DFT results

PET-OMat-S+D3(BJ) (machine-learned potential) predicts that trigonal gallium scandium indium nitride Ga$_3$Sc$_2$InN$_6$ (P3m1, #156) has a frequency of the lowest Γ-point optical mode (negative values denote imaginary frequencies) of 67.44 cm-1.
PET-OMAD-S+D3(BJ) (machine-learned potential) predicts that monoclinic ordered Mg$_{0.25}$Cd$_{0.25}$Zn$_{0.5}$Se (Pm, #6) has a frequency of the lowest Γ-point optical mode (negative values denote imaginary frequencies) of 32.68 cm-1.
DFT (PBE) predicts that GeTiO4 (F-43m) (-3% biaxial strain in the (001) plane) has a frequency of the lowest Γ-point optical mode (negative values denote imaginary frequencies) of -94.32 cm-1, an average high-frequency dielectric constant of 2.651, an orientationally averaged refractive index in the long-wavelength limit of 1.628 and a birefringence (n$_e$ − n$_o$) of 0.050.
PET-OMat-S (machine-learned potential) predicts that orthorhombic ordered Ga$_{0.5}$Al$_{0.5}$N (Pmc2$_1$, #26) has a frequency of the lowest Γ-point optical mode (negative values denote imaginary frequencies) of 142.2 cm-1.
DFT (PBE) predicts that hexagonal MgLa$_2$P$_2$Te (P$\bar{6}$m2, #187) has a frequency of the lowest Γ-point optical mode (negative values denote imaginary frequencies) of 33.42 cm-1 and an average high-frequency dielectric constant of 8.293.
MACE-MPA-0 (machine-learned potential) gives monoclinic cadmium metastannate (Cm, #8) a frequency of the lowest Γ-point optical mode (negative values denote imaginary frequencies) of 39.26 cm-1.
PBE+D3(BJ) predicts that trigonal Cd$_2$HgS$_2$Se (P3m1, #156) (-0.8% biaxial strain in the (0001) plane) has a frequency of the lowest Γ-point optical mode (negative values denote imaginary frequencies) of 14.86 cm-1.
SevenNet-0 (machine-learned potential) gives monoclinic ordered InGa$_{0.5}$Al$_{0.5}$O$_3$ (Cm, #8) a frequency of the lowest Γ-point optical mode (negative values denote imaginary frequencies) of 27.97 cm-1.
DFT (PBEsol) gives Mg3ZnO4 (Cmmm) (+2.4% biaxial strain in the (001) plane, other dimensions held) a frequency of the lowest Γ-point optical mode (negative values denote imaginary frequencies) of 142.3 cm-1 and an average high-frequency dielectric constant of 3.687.
PET-OMat-S (machine-learned potential) predicts that cubic lithium niobium sulfide Li$_3$NbS$_4$ (P$\bar{4}$3m, #215) (+2.25% biaxial strain in the (001) plane, other dimensions held) has a frequency of the lowest Γ-point optical mode (negative values denote imaginary frequencies) of 89.65 cm-1.
DFT (PBEsol) gives tetragonal ordered Sn$_{0.1}$Si$_{0.4}$Ge$_{0.5}$ (I$\bar{4}$m2, #119) a frequency of the lowest Γ-point optical mode (negative values denote imaginary frequencies) of 47.70 cm-1.
PET-OMat-S (machine-learned potential) gives A7 elemental antimony (+6.75% shear strain between [0001] and [1-100]) a frequency of the lowest Γ-point optical mode (negative values denote imaginary frequencies) of 101.0 cm-1.
DFT (LDA) gives an ultrathin sheet of vanadium(IV) sulfide (+3% uniaxial strain in its plane, at right angles to a shortest lattice vector) a frequency of the lowest Γ-point optical mode (negative values denote imaginary frequencies) of 247.3 cm-1.
PET-OMat-S (machine-learned potential) predicts that tetragonal strontium dicarbide (I4/mmm, #139) has a frequency of the lowest Γ-point optical mode (negative values denote imaginary frequencies) of 170.5 cm-1.
PW91 predicts that tetragonal HfCrFe$_2$ intermetallic (P4/mmm, #123) (-3.6% uniaxial strain along [001]) has a frequency of the lowest Γ-point optical mode (negative values denote imaginary frequencies) of 108.2 cm-1.
DFT (PBEsol) gives TiSi2O6 (C2) (+0.5% biaxial strain in the (100) plane) a frequency of the lowest Γ-point optical mode (negative values denote imaginary frequencies) of 75.12 cm-1, an average high-frequency dielectric constant of 2.871 and an orientationally averaged refractive index in the long-wavelength limit of 1.694.
PET-OMAD-S (machine-learned potential) predicts that orthorhombic Ga$_2$Al$_2$N$_3$P (Pmm2, #25) has a frequency of the lowest Γ-point optical mode (negative values denote imaginary frequencies) of 111.4 cm-1.
PET-OMat-S (machine-learned potential) predicts that CoPt2Si6 (I4/mmm) has a frequency of the lowest Γ-point optical mode (negative values denote imaginary frequencies) of 65.52 cm-1.
PET-MAD-S 1.6 (machine-learned potential) gives PbPdS2 (Imma) a frequency of the lowest Γ-point optical mode (negative values denote imaginary frequencies) of 28.69 cm-1.
DFT (PBE) gives orthorhombic ordered Ga$_{0.75}$Al$_{0.25}$As (Pmm2, #25) a frequency of the lowest Γ-point optical mode (negative values denote imaginary frequencies) of 71.98 cm-1.
DFT (PBEsol) gives tetragonal sodium tin phosphide NaSnP (P4/nmm, #129) a frequency of the lowest Γ-point optical mode (negative values denote imaginary frequencies) of 50.45 cm-1.
rev-vdW-DF2 predicts that trigonal magnesium indium hydride MgIn$_2$H$_8$ (P$\bar{3}$m1, #164) has a frequency of the lowest Γ-point optical mode (negative values denote imaginary frequencies) of -48.09 cm-1.
MACE-MPA-0 (machine-learned potential) predicts that LuAlO3 (R32) has a frequency of the lowest Γ-point optical mode (negative values denote imaginary frequencies) of 148.4 cm-1.
DFT (r2SCAN) predicts that hexagonal ordered TaAs$_{0.5}$P$_{0.5}$ (P$\bar{6}$m2, #187) has a frequency of the lowest Γ-point optical mode (negative values denote imaginary frequencies) of 153.1 cm-1.